DFT results

Formula  Symmetry  experiment  Functional  Remark  Result
Cu2V6O15  P-1  -  r2SCAN  the magnetic order is undecided  max. atomic moment 0.40 μB; net magnetization 0.03 T; abs(P(E_F)) 17 %; energy gain of the FM state over the most stable alternative spin configuration -3 meV per magnetic atom
TaW7(1 0 0) slab  P4/mmm  -  r2SCAN  -  E_surf 3.47 J/m²
Chevrel-phase Mo3Te4  -  -  r2SCAN  -  bulk modulus B 36 GPa
Si53B  F-43m  -  HSE06  -  calculated band gap 0.00 eV
Tl2HgSiTe4  I-42m  -  HSE06  -  calculated band gap 1.13 eV
La6Fe9Al5(0 0 1) slab  I4/mcm  -  r2SCAN  on (001), next to Al and La  E_ads(dissociated N2, adjacent fragments, r2SCAN) -4.88 eV
hexagonal Ga2S3  -  Ga2S3 (Cc): band gap 3.4 eV, band gap 2.8 eV  HSE06  -  calculated direct band gap 2.93 eV; calculated E_g^SOC 2.93 eV
Hg2SnSiP4  I-4  -  HSE06  -  calculated band gap 1.20 eV